GeCl4 + CH3CH(CH3)OH → GeCl3OCH(CH3)2 + HCl protolysis transition state in the gas phase, on the singlet potential energy surface; ωB97X-D3(BJ); bond-forming H···Cl distance: 1.62 Å; Mayer's bond order for the nascent hydrogen-chlorine bond: 0.45
transition state of the gas-phase protolysis MoCp2Cl2 + N2H4 → Mo(NH2NH)Cp2Cl + HCl, step 1 of the 2-step singlet mechanism; ωB97X-D3(BJ); H-Cl bond distance (bond that forms during the reaction): 2.40 Å; Mayer bond order of the H–Cl bond formed in the reaction: 0.05
Ta(CH3O)Cl4 + CH3OH → Ta(CH3O)2Cl3 + HCl protolysis transition state in the gas phase, on the singlet potential energy surface; ωB97X-D3(BJ); bond-forming H···Cl distance: 1.39 Å; Mayer's bond order for the nascent hydrogen-chlorine bond: 0.74
WOCl2I2 + HI → WOClI3 + HCl protolysis transition state in the gas phase, on the singlet potential energy surface; ωB97X-D3(BJ); bond-forming H···Cl distance: 1.86 Å; Mayer's bond order for the nascent hydrogen-chlorine bond: 0.20